According to PBEsol+SOC, TbPdAl5 (P4/mmm) has an average DOS within approximately ±0.2 eV of the Fermi level of 1.129 states/eV per atom, a highest spin magnetic moment among all atomic sites of 5.694 μ_B and a maximum absolute m_orb over all atomic sites of 1.598 μ_B.
At the MS2 level, Ta6GaSi (P-6m2) shows an average DOS within approximately ±0.2 eV of the Fermi level of 1.216 states/eV per atom.
According to r2SCAN, CsGaBr₆ (P1) (remark: doubtful) has a harmonic average of the effective mass of holes over crystal directions of 2.001 m0.
At the PBEsol level, Sc₂CuS (Cmcm) shows a formation enthalpy of -1.13 eV per atom.
At the r2SCAN level, Ca2ZnSn2 (C2/m) shows an a-axis lattice constant of 11.25 Å, a b-axis lattice constant of 4.779 Å, a c-axis lattice parameter of 11.16 Å, a volumetric mass density of 4.809 g/cm^3, an average nearest-neighbor distance of 2.939 Å and a β angle of the conventional unit cell of 118.2 deg.
According to r2SCAN+rVV10, Rh₄Zn₃Sn (I4/mmm) has an average DOS within approximately ±0.2 eV of the Fermi level of 0.295 states/eV per atom.
According to HSE06, K₄Ag₃AuZr₂S₈ (C2) (+0.8% uniaxial strain along [001]) has a calculated minimum direct energy gap of 2.623 eV.
At the r2SCAN+rVV10 level, PtNi₂Te₃Se₃ (R3) shows an average DOS within approximately ±0.2 eV of the Fermi level of 0.416 states/eV per atom.
According to r2SCAN, Ba₂Cu₄Sn₃Bi (P4̄m2) (+1% biaxial strain in the (100) plane) (remark: doubtful) has an average DOS within approximately ±0.2 eV of the Fermi level of 0.513 states/eV per atom.
According to PET-OMat-S (machine-learned potential), Ca2PtNi3P4 (P-4m2) (remark: without LO-TO splitting) has a highest-frequency Γ mode without LO–TO splitting of 358 cm⁻¹.
At the PBEsol level, Fe₄CoPd₃ (P4/mmm) shows a magnetic moment per atom of 1.76 μB per atom.
At the PET-OMat-S (machine-learned potential) level, La₄AsTe₃ (R3̄m) shows an atomic volume of 32.9 Å3/atom.